Calculated properties

Compound & Symmetry & System & Theory & Energy difference ΔE with respect to the unstrained lattice [meV/atom] & Shear component of the stress tensor [GPa] \\
\hline
K$_{2}$Sb$_{2}$Al$_{2}$O$_{7}$ & P$\bar{3}$m1 & +2.4% shear, axes [1$\bar{1}$00] and [0001] & PBE+D3 & 0.328 & 0.251 \\